Simulation summary

At the LAK with a full core hole on r²SCAN geometries level, an O atom (neighbours Ga at 1.84 Å (which has 4 O), Ga at 1.92 Å (5 O), Ga at 1.98 Å (6 O)) in amorphous In-Ga oxide (In:Ga = 1:2) (defect-free, quenched sample 4, 1 eV broadening, energy scale calibrated to ZnO's measured peak) (remark: such values missed their lab check; a learned potential made the glass) shows an oxygen K-edge XAS onset (0.25 Mb cross-section threshold) of 532.77 eV, a spectral centroid E_c of the oxygen K-edge absorption in the range 528 to 548 eV of 538.87 eV, an O K-edge XAS peak position (1st of 3 peaks) of 534.6 eV, an O K-edge XAS peak position (peak 2 of 3) of 539.8 eV and an energy of the 3rd of 3 peaks in the O K-edge XAS spectrum of 544.1 eV. According to r²SCAN-D4/SMD//B3LYP-D4 with no outer waters, the aqueous conversion of [Mn(C2H5O7P2)(OH)(H2O)3]⁻ (octahedral, quintet, ligand bound by 2 phosphoryl O, protonated at alcohol O and phosphoryl O) to [Mn(C2H5O7P2)(OH)(H2O)2]⁻ (square pyramidal, quintet, ligand bound by 2 phosphoryl O, protonated at alcohol O and phosphoryl O) (balanced by liquid water; ligand, in any protonation state: 1-hydroxyethane-1,1-diphosphonate) (remark: not checked against measurements) has a standard Gibbs free energy change at 25 °C of 7.1 kJ mol⁻¹. At the r²SCAN level, an ordered alloy with selenium at a site fraction x = 1/16 on the germanium sublattice of Ge (germanium) (Fd-3m, No. 227) (neutral Ge15Se cell of symmetry F-43m) (remark: good to about 1 Å³) shows a volume difference from the pure host crystal per selenium atom of 11.7 Å^3. According to r²SCAN ΔSCF, a Zn atom (with a share of the trapped electrons; neighbours O at 1.95, 2.01 and 2.07 Å; nearest metal Zn at 2.53 Å; 1.65 Å from the defect) at an O vacancy (charge 0; the missing O was bonded to 1 In and 3 Zn; nearest metals Zn at 1.5 Å, Zn at 1.7 Å, Zn at 1.8 Å, In at 2.8 Å and In at 2.9 Å) in amorphous In-Zn oxide (In:Zn = 1:2) (remark: not checked against measurements; a learned potential made the glass) has a Zn 2p core-level shift (CLS) from the mean Zn binding energy in the pristine film of 0.12 eV. According to ωB97X-D3(BJ), the entrance-channel complex of the gas-phase Nb(CH₃O)₅ + HCOOH → Nb(CH₃O)₄(HCOO) + CH₃OH protolysis (singlet) has a ΔS(298 K, 1 bar) relative to separated reactants of -163.0 J/(mol K) and a Hirshfeld fragment charge (first reactant) of 0.11 e. According to HSE06 ΔSCF on r²SCAN+rVV10 geometries, a W atom (bonded to 6 F, and to As of the surface) of intact adsorbed WF6 on clean GaAs(110) (coverage 0.74 per nm²) (remark: its lab check passed, but had no case like this; its calibration, in a metal, may not carry over; less sure, as electrons probably drifted into a level that the hole pulls down; less sure for a transition metal in a compound) has a W 4f7/2 BE (vs. E_vac of the adsorbate-free surface, one-point calibration to experiment) of 41.50 eV. At the r²SCAN+rVV10 level, a loss peak (mostly the O-H stretch of weakly hydrogen-bonded OH bonded to Si; the higher in wavenumber of 2 such) in the infrared difference spectrum (after less before, reacting groups only, field normal to the surface, 20 cm-1 line width) of the step O-H* + Hf(OEt)4 → O-Hf(OEt)3* + EtOH on alpha-cristobalite SiO₂ (101) surface carrying 4.9 × 10¹⁴ single silanols/cm² (1.6 nm² cell) (remark: such values missed their lab check in r2SCAN+rVV10; the product may have lower forms) shows a harmonic wavenumber of 3773 cm⁻¹. At the PBEsol + defect scattering theory level, the complex formed by an interstitial O atom and a Lu vacancy defect in cubic Al₃Lu (Pm-3m, No. 221) (remark: not checked against measurements) shows a dρ_0/dc (c → 0) of 23.4 μΩ cm per at.%. According to PW6B95-D3(BJ)//ωB97X-D3(BJ), the product complex of the gas-phase protolysis Rh(cod)Cp + PH3 → Rh(PH2)(cod) + CpH (singlet; cod: 1,5-cyclooctadiene) (remark: not checked against measurements) has a ΔH_298 with respect to the isolated reactants of 57.0 kJ mol⁻¹. According to optB88-vdW//rev-vdW-DF2, the reaction Ti(CH3)Cl3* + Al* → Ti(CH3)Cl2* + AlCl* on Al-terminated γ-TiAl(110) precovered with 17.5 Al per nm² (1.37 nm² cell) (remark: the same calculation in rev-vdW-DF2 missed its lab check on clean surfaces' barriers; only an estimate, as no saddle converged; the top lies below the separated reactants or products) has an activation barrier with respect to the separately adsorbed reactants of -0.03 eV. According to LAK with a full core hole on r²SCAN geometries, an O atom (neighbours Ga at 1.91 Å (which has 5 O), In at 2.06 Å (5 O), In at 2.15 Å (5 O); 3.54 Å from the defect) at an O vacancy (charge 0; the missing O was bonded to 1 In, 2 Ga and 1 Zn; nearest metals Ga at 1.5 Å, Zn at 1.8 Å, In at 2.3 Å, Ga at 2.8 Å and Zn at 3.1 Å) in amorphous In-Ga-Zn oxide (In:Ga:Zn = 1:4:1) (1 eV broadening, energy scale calibrated to ZnO's measured peak) (remark: such values missed their lab check; a learned potential made the glass) has an oxygen K-edge XAS onset (0.25 Mb cross-section threshold) of 531.35 eV, a spectral centroid E_c of the oxygen K-edge absorption in the range 528 to 548 eV of 538.97 eV, an O K-edge XAS peak position (1st of 2 peaks) of 532.7 eV and an O K-edge XAS peak position (peak 2 of 2) of 540.3 eV. At the ωB97M-V/SMD//B3LYP-D4 level, the first intermediate in the aqueous cleavage of the Si-H bond of SiH-H on an edge of a ten-atom cage cut from silicon and capped with H, as on a (100) face (a cluster model of silicon) by OH⁻ with N(CH3)4⁺ (3 further explicit waters, etchant at 1 mol/L, its parts already together, associative path; at this point: adduct) shows a Wiberg bond index of the Si–H bond to the leaving group of 0.91, a charge of the central Si in Knizia's intrinsic atomic orbital scheme of 0.70 e, an IAO charge on the leaving H of -0.15 e and a Wiberg bond index of the newly formed Si–O bond of 0.52. At the r²SCAN+rVV10//rev-vdW-DF2 level, the reaction Ti(CH3)2Cp2* → Ti(CH3)Cp2* + CH3* on Si-terminated C54-TiSi2(111) precovered with 8.8 Cl per nm² (1.82 nm² cell) (remark: the same calculation in rev-vdW-DF2 missed its lab check on clean surfaces' barriers; the surface itself rearranges; the layer rearranges into a lower form than its reference; the barrier may be far too high, as the path may not begin at the reactant's lowest pose; counts from the reactant's rearranged layer; the top may be too high, as its layer is in a higher form than the reactant's; may include a further rebuilding of the surface; no saddle, and the path may rise further) shows an energy barrier of the proposed pathway from the adsorbed reactant of 0.83 eV. At the RPBE level, diffusion of the pair of substitutional Cl and a vacancy on Si sites along the (101) twin boundary in MnP-type NiSi (remark: not checked against measurements) shows a segregation energy relative to the same defect in bulk NiSi (negative = favourable) of -0.78 eV. At the rev-vdW-DF2 level, an ordered monolayer of the carboxylic acid C12H25NO2 (R-COOH → RCOO* + ½ H2, R = 11-aminoundecyl) on bare Cu(100) (5.26 molecules per nm², 2 per cell) (remark: this kind of calculation missed its lab check) shows a monolayer thickness d between the uppermost atoms of the uncoated substrate and of the molecules, neglecting H of 15.6 angstrom. At the RPBE level, Ni_Si at the coincidence-site interface between C54 TiSi₂(001) and 3C-SiC(111) terminated by Si (one solute atom per 0.59 nm², matched at 3:7 surface cells, rotated by 10.7°, SiC strained by 1.6% and 1%, with a the shortest axis and c the longest) (remark: not checked against measurements; an idealized interface, with no sites tried inside the SiC) shows a ΔE_seg for the lowest-energy segregation site, bulk TiSi₂ substitutional reference (negative = attractive) of -2.14 eV. At the optB88-vdW//rev-vdW-DF2 level, the reaction Si2H6* → 2 SiH3* on Si-terminated IrSi(011) (axes b < a < c) precovered with 8.9 Cl per nm² (1.57 nm² cell) (remark: not checked against measurements) shows a ΔE_rxn (species adsorbed separately) of -1.62 eV. According to optB86b-vdW, a parallel bilayer of GaSe-type AlS on HfS2 sliding from AbC AbbA to AbC BccB stacking (sites lettered from the bottom, anions in capitals, strained to a common lattice) (remark: not checked against measurements) has an a of 3.586 angstrom, a shift in the vacuum electrostatic potential step, Δ(V_above − V_below) of -57.6 mV, a switchable P_2D (half the absolute change in vertical dipole per area) of 0.255 pC/m and a peak interlayer shear stress (out of AbC AbbA stacking) of 388 MPa. According to PBEsol on HSE06 geometries, Ti-site Cr in anatase titania (I4₁/amd, No. 141) (charge -1, spin 3/2, about D2d symmetry, nucleus: O with 2 Ti at 1.87 to 1.95 Å and 1 Cr at 1.97 Å, 1.97 Å from the atom with the most spin, mean of 4 alike) has an isotropic ¹⁷O HFCC of 1.74 MHz, an A_dip(¹⁷O) (A∥ = A_iso + 2A_dip) of 0.95 MHz, a ¹⁷O nuclear quadrupole coupling e²Qq/h of -1.74 MHz and a Voronoi atomic spin population ρ of 0.021 electrons. At the r²SCAN on HSE06 geometries level, the complex formed by a B substitutional and a Mg substitutional in cubic diamond (carbon) (charge +1, spin 1, about C3v symmetry, nucleus: C with 4 C at 1.53 to 1.54 Å, 2.35 Å from the atom with the most spin, mean of 6 alike) (remark: in a test radical the isotropic part was over 25% off the all-electron value) shows an isotropic ¹³C hyperfine coupling constant of 12.5 MHz and a b(¹³C) (where A∥ = a + 2b) of 2.64 MHz. According to rev-vdW-DF2, the SiH₃SiH₂ adsorbate on the Si termination of NbSi₂(10-12) with an existing CH₃O adlayer (7.8 CH₃O nm⁻²) (1.53 nm² cell) (remark: the surface itself rearranges; an adsorbed state may be short-lived) has a net atoms-in-molecules (AIM) charge of the adsorbate of -0.42 e, a work function shift upon adsorption of 0.60 eV and a highest harmonic wavenumber of the adsorbate of 2122 cm⁻¹. According to rev-vdW-DF2//r²SCAN+rVV10, the etch step *AsH + HF(g) → F (on 1 Ga) + *AsH-H (HF splitting its H-F bond; once the site has reacted with 1 HF) on clean In₀.₅Ga₀.₅As(110) surface (1.46 nm² cell) (remark: not checked against measurements; the alloy is an ordered stand-in) has an initial-state adsorption energy E_ad (negative for binding) of -0.96 eV and a reaction energy ΔE_r (product relative to isolated reactants) of 0.05 eV. At the DD-RSH-CAM level, S-site F in triclinic Ge₄SeS₃ (P-1, No. 2) (an ordered alloy, on the 2i site with 3 Ge neighbours at a mean 2.44 Å) (remark: this method missed its lab check) shows a most positive stable charge state of 1 e and a lowest stable charge state of -1 e. According to HSE06 on r²SCAN geometries, a Zn atom (bonded to 4 O; 3.09 Å from the defect) at interstitial H (charge -1; as H on metal; nearest metals Zn at 1.7 Å, Zn at 1.9 Å, Zn at 2.0 Å, Zn at 3.1 Å and Zn at 3.4 Å) in In-Ga-Zn oxide (amorphous, 1:3:6 metal atomic ratio) (remark: such values missed their lab check; a learned potential made the glass; usually not the lowest form at this charge; includes a lasting rearrangement of the glass) has a ⁶⁷Zn quadrupolar coupling constant C_Q of -23.0 MHz. At the HSE06 ΔSCF on r²SCAN+rVV10 geometries level, a surface Al atom (bonded to H and 3 N; level with the adsorbate-free surface's top heavy atom) beside intact adsorbed SiHCl3 on bare AlN(10-10) (coverage 1.08 per nm²) (remark: its lab check passed, but had no case like this; partly dissociated, with a bond stretched by over 18%; at best metastable, as a reacted form is lower) shows an Al 2p3/2 binding energy shift relative to the substrate peak of 1.24 eV. At the LC-ωPBE-D3(BJ)/SMD//B3LYP-D4 level, the aqueous cleavage of the Si-O bond of Si(OH)3-OGe(OH)3 (a cluster model of SiGe's oxide) by HF with H3PO4 (3 further explicit waters, etchant at 1 mol/L, its parts already together, an alternative to the lowest path found, associative path) (remark: this method missed its lab check) shows a ΔG‡ at 25 °C (maximum rise in G from the reactants or any prior minimum) of 64.4 kJ mol⁻¹. According to r²SCAN with HSE06 band edges + a polaron self-interaction correction, Sr on Hf's site in HfZrO4 (P21) (an ordered alloy) (remark: a charge may not be stable; such peaks were too low in GaN) has a PL band maximum ħω_max for radiative capture of a CBM electron in charge state -1 of 3.06 eV. At the HSE06 on r²SCAN geometries level, an O atom (bonded to 4 In; 3.60 Å from the defect) at an O vacancy (charge 0; the missing O was bonded to 3 In and 1 Zn; nearest metals In at 2.0 Å, In at 2.2 Å, In at 2.5 Å, Zn at 3.3 Å and In at 3.5 Å) in amorphous In-Zn oxide (In:Zn = 5:1) (remark: such values missed their lab check; a learned potential made the glass; it may ionize in a larger cell) shows a ¹⁷O quadrupolar coupling constant C_Q of 1.94 MHz. At the LDA level, layered hexagonal AlN co-doped with 8.33 cat% Zn and 8.33 cat% Hf, held flat (clamped to the wurtzite phase's (0001) plane at +3% biaxial strain, one quasi-random Al40Zn4Hf4N48 cell) (remark: not checked against measurements) shows a relative energy with respect to the wurtzite film of 140.6 meV per formula unit. According to RPBE on r²SCAN geometries, vacancy-assisted Os migration in hexagonal NbB₂ (niobium diboride) (P6/mmm, No. 191) (on Nb's site, paired with a vacancy of Nb) (remark: not checked against measurements; activation energies built on it missed their lab check) has a migration energy in the (001) plane of 4.47 eV, an upper bound on the migration barrier for three-dimensional diffusion of 7.12 eV and an energy of the highest solute–vacancy exchange transition state above the lowest-energy solute–vacancy pair of 2.74 eV. According to r²SCAN+rVV10, a neutral Ga atom on Ge's site in clean Ge(111)-(2×2) with adatoms (1.66 nm² cell) has a mean length of the Ga atom's bonds to the host (in an adatom's place) of 2.63 Å, a mean length of the Ga atom's bonds to the host (in the top atomic layer (a site that bears an adatom)) of 2.56 Å, a mean Ga–host bond length in the top atomic layer (a threefold site) of 2.39 angstrom, a mean Ga–host bond length d_avg at a site in the second atomic layer of 2.46 angstrom, an average gallium–host bond length (gallium in the third atomic layer) of 2.41 angstrom and a mean bond length ⟨d(Ga–host)⟩ for Ga at a site in the 6th atomic layer of 2.43 angstrom. According to PBE0-D3(BJ)/SMD//B3LYP-D4, the aqueous GeH₂(OH)-SeGeH₃ + HBr reaction (Ge–Se cleavage, GeSe cluster model) (3 further explicit waters, etchant at 1 mol/L, its parts already together, direct path with no adduct) (remark: this method missed its lab check) has a ΔG of the reactant complex vs. separated reactants (25 °C) of 5.5 kJ mol⁻¹ and a ΔG_PC relative to isolated reactants (T = 25 °C) of 47.1 kJ mol⁻¹.